Task: estimate the r2SCAN on HSE06 geometries result for Cr_Zr in monoclinic ZrO2 (charge +1, spin 1/2, about C1 symmetry, nucleus: O with 1 Cr at 2.03 Å and 3 Zr at 2.18 to 2.55 Å, 2.03 Å from the atom with the most spin) (remark: in a test radical the isotropic part was over 25% off the all-electron value).
Answer: a_iso(¹⁷O) 0.10 MHz and axial component of the ¹⁷O hyperfine tensor, (A∥ − A_iso)/2 -5.53 MHz

Q: What does r2SCAN on HSE06 geometries give for the (Mg_Hf–C_O) defect complex in ordered Hf0.5Zr0.5O2 (space group Pc, No. 7) (polar orthorhombic phase, Hf and Zr in alternate (001) planes, charge +1, spin 1/2, on the O site with 2 Hf and 1 Zr at a mean 2.11 Å, about C1 symmetry, nucleus: O with 1 C at 1.38 Å, 1 Mg at 2.12 Å, 1 Zr at 2.31 Å and 1 Hf at 2.67 Å, 1.38 Å from the atom with the most spin) (remark: this charge is never the stable one; in a test radical the isotropic part was over 25% off the all-electron value)?
A: The a_iso(¹⁷O) is -26.4 MHz and the axial component of the ¹⁷O hyperfine tensor, (A∥ − A_iso)/2 is -18.5 MHz.

Q: What does DD-PBE0 on HSE06 geometries give for the (Si_As–O_As) defect complex in ZB GaAs (charge -1, spin 1/2, about C1 symmetry, nucleus: O with 3 Ga at 1.98 to 2.04 Å, part of the defect, 3.05 Å from the atom with the most spin) (remark: this charge is never the stable one)?
A: The a_iso(¹⁷O) is -126 MHz, the axial component of the ¹⁷O hyperfine tensor, (A∥ − A_iso)/2 is -5.82 MHz, the nuclear quadrupole coupling constant of ¹⁷O is 6.64 MHz and the spin density integrated over the atom's Voronoi cell is 0.081 electrons.

Q: What does PBEsol on HSE06 geometries give for Pt_Ti in antiferrodistortive SrTiO3 (charge +1, spin 1/2, about C1 symmetry, nucleus: O with 1 Pt at 1.95 Å, 1 Ti at 2.01 Å and 2 Sr at 2.65 to 2.69 Å, 1.95 Å from the atom with the most spin) (remark: some of the distortion may be the host's own)?
A: The a_iso(¹⁷O) is -2.19 MHz, the axial component of the ¹⁷O hyperfine tensor, (A∥ − A_iso)/2 is -13.4 MHz, the nuclear quadrupole coupling constant of ¹⁷O is -6.31 MHz and the spin density integrated over the atom's Voronoi cell is 0.090 electrons.

Task: estimate the PBEsol on HSE06 geometries result for C on O's site in β-Ga2O3 (space group C2/m) (charge -1, spin 1/2, on the O site with 3 Ga at a mean 1.87 Å, about Cs symmetry, nucleus: O with 3 Ga at 1.87 to 1.94 Å, 3.06 Å from the atom with the most spin, mean of 2 alike).
Answer: a_iso(¹⁷O) -7.31 MHz, axial component of the ¹⁷O hyperfine tensor, (A∥ − A_iso)/2 -2.48 MHz, nuclear quadrupole coupling constant of ¹⁷O 4.90 MHz and spin density integrated over the atom's Voronoi cell 0.014 electrons

Task: estimate the PBEsol on HSE06 geometries result for Rh on Hf's site in monoclinic HfO2 (space group P21/c) (charge +2, spin 3/2, about C1 symmetry, nucleus: O with 1 Rh at 2.13 Å and 3 Hf at 2.20 to 2.45 Å, 2.13 Å from the atom with the most spin) (remark: a lower, rearranged state exists).
Answer: a_iso(¹⁷O) -3.25 MHz, axial component of the ¹⁷O hyperfine tensor, (A∥ − A_iso)/2 -2.48 MHz, nuclear quadrupole coupling constant of ¹⁷O -4.46 MHz and spin density integrated over the atom's Voronoi cell 0.059 electrons

Q: What does r2SCAN on HSE06 geometries give for the (K_i–C_O) defect complex in α-quartz SiO2 (space group P3_221, No. 154) (charge +1, spin 1, about C1 symmetry, nucleus: O with 2 Si at 1.61 to 1.62 Å, 2.77 Å from the atom with the most spin) (remark: in a test radical the isotropic part was over 25% off the all-electron value)?
A: The a_iso(¹⁷O) is -2.48 MHz and the axial component of the ¹⁷O hyperfine tensor, (A∥ − A_iso)/2 is -2.85 MHz.

Task: estimate the PBEsol on HSE06 geometries result for Pd_Zn in wurtzite ZnO (space group P6_3mc, No. 186) (charge +1, spin 3/2, about C3v symmetry, nucleus: O with 3 Zn at 2.01 Å and 1 Pd at 2.06 Å, 2.06 Å from the atom with the most spin).
Answer: a_iso(¹⁷O) -19.5 MHz, axial component of the ¹⁷O hyperfine tensor, (A∥ − A_iso)/2 -9.85 MHz, nuclear quadrupole coupling constant of ¹⁷O -2.87 MHz and spin density integrated over the atom's Voronoi cell 0.279 electrons